formula	case	functional	remark	result
bare TiN(100) surface	Si atom (in Cl3Si; bonded to 3 Cl, and to Ti of the surface; one of 2 alike) of the adsorbed product of the step Si2Cl6 → SiCl3* + SiCl3* (SiCl3 = trichlorosilyl), adsorption density 0.86 nm⁻²	RPBE ΔSCF on r²SCAN+rVV10 geometries	its lab check passed, but had no case like this; the product may have lower forms	binding energy of the Si 2p3/2 photoemission line (zero at the Fermi level, calibrated using one measured line) 101.83 eV
clean β-Si₃N₄(0001) slab	surface Si atom (bonded to 3 N, and to Ru of the adsorbate; 0.2 Å below the adsorbate-free surface's top heavy atom) beside intact adsorbed RuCp2, adsorption density 0.67 nm⁻²	PBEsol ΔSCF on r²SCAN+rVV10 geometries	its lab check passed, but had no case like this; the surface is metastable, as it has a lower form; partly dissociated, with a bond stretched by over 18%	Si 2p3/2 core ionization energy (relative to the vacuum level of the surface with no adsorbate, calibrated using one experimental peak) 106.36 eV; Si 2p3/2 CLS relative to the substrate component -0.36 eV
bare Si₀.₅Ge₀.₅(100) slab with surface dimers buckled in a p(2 × 2) pattern	surface Si atom (bonded to Si and 2 Ge, and to N of the adsorbate; 0.5 Å below the adsorbate-free surface's top heavy atom) beside intact adsorbed trisilylamine, adsorption density 0.82 nm⁻²	r²SCAN ΔSCF on r²SCAN+rVV10 geometries	its lab check passed, but had no case like this; one random arrangement of the alloy; at best metastable, as a reacted form is lower	Si 2p3/2 core ionization energy (relative to the vacuum level of the surface with no adsorbate, calibrated using one experimental peak) 104.97 eV; Si 2p3/2 CLS relative to the substrate component 0.76 eV; initial-state component of the Si 2p3/2 binding energy shift with respect to the substrate line 0.66 eV; Si 2p3/2 XPS shift due to final-state effects, measured from the substrate's own peak 0.10 eV
Pt(111) (clean surface)	Si atom (in Cl3Si; bonded to 3 Cl, and to Pt of the surface) of reacted SiHCl3 (split into Cl3Si (on Pt) and H (on Pt)), adsorption density 0.94 nm⁻²	RPBE ΔSCF on r²SCAN+rVV10 geometries	its lab check passed, but had no case like this; other products may be lower	binding energy of the Si 2p3/2 photoemission line (zero at the Fermi level, calibrated using one measured line) 101.36 eV
0.25 ML O(hcp)/Ru(0001)-(2×2)	Si atom (in C8H20N2Si; bonded to 2 N, and to O and 2 Ru of the surface) of reacted SiH2(NEt2)2 (split into C8H20N2Si (on O and Ru) and 2 × H (on Ru)), adsorption density 0.57 nm⁻²	r²SCAN ΔSCF on r²SCAN+rVV10 geometries	its lab check passed, but had no case like this; other products may be lower	binding energy of the Si 2p3/2 photoemission line (zero at the Fermi level, calibrated using one measured line) 100.76 eV
pristine (001) facet of C54-type TiSi₂	surface Si atom (bonded to 2 Si and 4 Ti, and to Si of the adsorbate; 0.1 Å above the adsorbate-free surface's top heavy atom; one of 2 alike) beside reacted SiH3Cl (split into SiH3 (on Si and Ti) and Cl (on Ti)), adsorption density 0.64 nm⁻²	PBEsol ΔSCF on r²SCAN+rVV10 geometries	its lab check passed, but had no case like this; the thin slab distorts; the surface is metastable, as it has a lower form; other products may be lower	binding energy of the Si 2p3/2 photoemission line (zero at the Fermi level, calibrated using one measured line) 99.34 eV; Si 2p3/2 CLS relative to the substrate component 0.18 eV
GaN(0001) with 75% OH and 25% H₂O on the top-layer Ga sites	Si atom (in Cl5Si2; bonded to 3 Cl and Si) of the adsorbed product of the step O-H* + Si2Cl6 → O-Si(SiCl3)Cl2* + HCl (SiCl3 = trichlorosilyl), adsorption density 0.95 nm⁻²	PBEsol ΔSCF on r²SCAN+rVV10 geometries	its lab check passed, but had no case like this; the slab has an unscreened polarization field; the surface is metastable, as it has a lower form; the slab's own field lowers the top's lines by roughly 0.2 eV against the substrate's; the product may have lower forms	Si 2p3/2 core ionization energy (relative to the vacuum level of the surface with no adsorbate, calibrated using one experimental peak) 107.33 eV
amorphous Ta2O5 with 4.7 OH per nm²	Si atom (in C3H9Si; bonded to 3 C, and to O of the surface) of reacted SiMe3Cl (split into C3H9Si (on O) and Cl (with no bond to the surface)), coverage 0.79 per nm²	r²SCAN ΔSCF on r²SCAN+rVV10 geometries	its lab check passed, but had no case like this; one small patch, and a learned potential made the glass; the surface is metastable, as it has a lower form; other products may be lower	Si 2p3/2 core ionization energy (relative to the vacuum level of the surface with no adsorbate, calibrated using one experimental peak) 104.99 eV
amorphous SiO2 with 4.1 F per nm²	surface Si atom (bonded to F and 3 O, and to N of the adsorbate; 0.9 Å below the adsorbate-free surface's top heavy atom) beside intact adsorbed NMe3, coverage 0.69 per nm²	PBEsol ΔSCF on r²SCAN+rVV10 geometries	its lab check passed, but had no case like this; one small patch, and a learned potential made the glass; the surface is metastable, as it has a lower form	Si 2p3/2 core ionization energy (relative to the vacuum level of the surface with no adsorbate, calibrated using one experimental peak) 109.33 eV; Si 2p3/2 CLS relative to the substrate component 0.08 eV
bare In₀.₅Ga₀.₅As(110) surface	Si atom (in ClH2Si; bonded to 2 H and Cl, and to As of the surface) of reacted SiH2Cl2 (split into ClH2Si (on As) and Cl (on Ga)), adsorption density 0.69 nm⁻²	PBEsol ΔSCF on r²SCAN+rVV10 geometries	its lab check passed, but had no case like this; the alloy is an ordered stand-in; other products may be lower	Si 2p3/2 core ionization energy (relative to the vacuum level of the surface with no adsorbate, calibrated using one experimental peak) 106.15 eV
Cl–Si(100)(2×1) with one Si–Cl bond per dimer atom	Si atom (in F2Si; bonded to 2 F, and to Cl and Si of the surface) of reacted SiF2 (turned into ClF2Si (with Cl from the slab, on Si)), adsorption density 0.85 nm⁻²	PBEsol ΔSCF on r²SCAN+rVV10 geometries	its lab check passed, but had no case like this; other products may be lower	Si 2p3/2 core ionization energy (relative to the vacuum level of the surface with no adsorbate, calibrated using one experimental peak) 107.84 eV; Si 2p3/2 CLS relative to the substrate component 2.84 eV
clean β-Ga₂O₃(010) slab	Si atom (in C3H9Si; bonded to 3 C, and to O of the surface) of reacted SiMe3Cl (split into C3H9Si (on O) and Cl (on Ga)), adsorption density 0.73 nm⁻²	PBEsol ΔSCF on r²SCAN+rVV10 geometries	its lab check passed, but had no case like this; the surface is metastable, as it has a lower form; other products may be lower	Si 2p3/2 core ionization energy (relative to the vacuum level of the surface with no adsorbate, calibrated using one experimental peak) 106.76 eV